Within MACE-MPA-0 (machine-learned potential), GaFe₃Mn₃Ge [P4mm] (remark: without LO-TO splitting) is found to have a highest zone-center phonon frequency of 231 cm-1.
PdSeS [P2₁/c] (+1% uniaxial strain along [001]) was studied in rev-vdW-DF2, where its uniaxial stress, positive in tension equals -0.256 GPa.
Ga₂Sr [P6/mmm] was studied in r2SCAN, where its formation energy equals -0.6 eV/atom.
Within PBE, Ni₂Co₄Rh [R3m] (+3% biaxial strain in the (0001) plane) is found to have a density of states within about 0.2 eV of the Fermi level of 1.310 states/eV per atom, a spin polarisation near the Fermi level of -67.56 %, a largest spin moment on one atom of 1.902 μB, an energy relative to the unstrained cell of 26.69 meV/atom and a mean in-plane stress, positive in tension of 11.36 GPa.
ZnSn₂CdO₄ [P4mm] (at 3 GPa) was studied in PBE+D3(BJ), where its change in volume equals -7.476 %.
Lu₂PN [P4/mmm] was studied in WC, where its calculated band gap equals 0.0 eV.
SnZn4O5 [R3m] was studied in PBE, where its density equals 5.657 g/cm³, its mean distance to the nearest neighbour equals 2.032 Å, its lattice constant a equals 3.305 Å, its lattice constant c equals 42.84 Å and its mean distance from the Sn site to its 4 nearest neighbours equals 2.335 Å.
Within PBE, ordered Mg₀.₅Cd₀.₅S [R3̄m] (-1.6% uniaxial strain along [11-20]) is found to have a volume of 19 Å³/atom.